[harmonic transition-state theory on RPBE//rev-vdW-DF2] Mo(cyclo-CCHCHCHCHCH)* → Mo* + cyclo-CCHCHCHCHCH* on Mo(321) (remark: an adsorbate's ring lies on the surface, and has nearly left its metal; the barrier may be far too high, as the path may not begin at the reactant's lowest pose): log10 of the forward rate constant in s⁻¹ (200 °C) = -3.2, log10 of the forward rate constant in s⁻¹ (300 °C) = -0.5, log10 of the forward rate constant in s⁻¹ (400 °C) = 1.5
[harmonic transition-state theory on optB88-vdW//rev-vdW-DF2] reaction SiH3N(CH3)2* → N(CH3)2* + SiH3* on Ni/Si-terminated NiSi(111) precovered with 1.9 dmap per nm², 1.54 nm² cell, dmap: 1-dimethylamino-2-propoxide (remark: the same calculation in rev-vdW-DF2 missed its lab check on clean surfaces' barriers; an adsorbed state may be short-lived; the layer has a lower arrangement that the search missed; may be too fast, as any rise to the separated fragments isn't counted): log10 of the forward rate constant in s⁻¹ (200 °C) = 8.9, log10 of the forward rate constant in s⁻¹ (300 °C) = 9.6, log10 of the forward rate constant in s⁻¹ (400 °C) = 10.2
[harmonic transition-state theory on RPBE//rev-vdW-DF2] the reaction CO2* → CO* + O* on Rh(211) precovered with 7.5 O per nm², 1.07 nm² cell (remark: the barrier may be too high, as the path starts above the reactants' lowest state; the layer rearranges into a higher form than its reference, and a lower one may exist): log10 of the forward rate constant in s⁻¹ (200 °C) = -7.1, log10 of the forward rate constant in s⁻¹ (300 °C) = -4.0, log10 of the forward rate constant in s⁻¹ (400 °C) = -1.8, log10 of the backward rate constant in s⁻¹ (300 °C, per site at unit coverages) = 5.2, log10 of the reaction probability per collision from the gas (300 °C, if the layer doesn't block it) = -18.9
[harmonic transition-state theory on r²SCAN+rVV10//rev-vdW-DF2] NH3* → NH2* + H* on Ir(111) already carrying 2.9 × 10¹⁴ CH2CHCH2/cm², cell cross-section 1.03 nm^2 (remark: the same calculation in rev-vdW-DF2 missed its lab check on clean surfaces' barriers): log10 of the forward rate constant in s⁻¹ (200 °C) = 2.0, log10 of the forward rate constant in s⁻¹ (300 °C) = 3.8, log10 of the forward rate constant in s⁻¹ (400 °C) = 5.1, log10 of the backward rate constant in s⁻¹ (300 °C, per site at unit coverages) = 3.0, log10 of the reaction probability per collision from the gas (300 °C, if the layer doesn't block it) = -4.4
[harmonic transition-state theory on r²SCAN+rVV10//rev-vdW-DF2] splitting of surface-bound H2O into surface-bound OH and one H adatom on Ru(10-15) with C6H5C2H5 preadsorbed at an areal density of 1.8 nm⁻², 1.69 nm² cell, PhEt: ethylbenzene (remark: the same calculation in rev-vdW-DF2 missed its lab check on clean surfaces' barriers): log10 of the forward rate constant in s⁻¹ (200 °C) = 7.1, log10 of the forward rate constant in s⁻¹ (300 °C) = 8.1, log10 of the forward rate constant in s⁻¹ (400 °C) = 8.8, log10 of the backward rate constant in s⁻¹ (300 °C, per site at unit coverages) = -1.0